We ran rev-vdW-DF2 on Se substituting for P (next to 3 Ti and 3 V) in TiV3C2P2 (space group P3m1) (1 in 8) and found that its density of states within about 0.4 eV of the Fermi level is 0.433 states/eV per atom.